Simulation summary

According to optB88-vdW//rev-vdW-DF2, CH$_{3}$OH on the (0001) face of ruthenium precovered by 1,3-cyclohexadiene at 1.9 per nm² (1.59 nm² cell, chd: 1,3-cyclohexadiene) (remark: the same calculation in rev-vdW-DF2 missed its lab check on clean surfaces; the clean surface's cell may differ in width) has an adsorption energy penalty vs. the clean surface (positive = weaker binding) of 0.04 eV.

At the r2SCAN+rVV10//rev-vdW-DF2 level, BH2 adsorbed on Rh(111) precovered with 1.9 acac per nm² (1.57 nm² cell, acac: acetylacetonate) (remark: the same calculation in rev-vdW-DF2 missed its lab check on clean surfaces; the slab's lower magnetic state isn't used; the clean surface's cell may differ in width) shows an adsorption energy penalty vs. the clean surface (positive = weaker binding) of 0.08 eV.

At the optB88-vdW//rev-vdW-DF2 level, SiH2Cl adsorbed on Co/Si-terminated CoSi(100) precovered with 1.9 (EtCp) per nm² (1.56 nm² cell) (remark: the same calculation in rev-vdW-DF2 missed its lab check on clean surfaces; the clean surface's cell may differ in width) shows an adsorption energy penalty vs. the clean surface (positive = weaker binding) of 0.07 eV.

At the RPBE//rev-vdW-DF2 level, Ir(CO)$_{3}$ on CH$_{3}$C-precovered Ir(111) (6.2 CH$_{3}$C/nm²) (A = 1.61 nm²) (remark: the same calculation in rev-vdW-DF2 missed its lab check on clean surfaces; the clean surface's cell may differ in width) shows an adsorption energy penalty vs. the clean surface (positive = weaker binding) of 1.85 eV.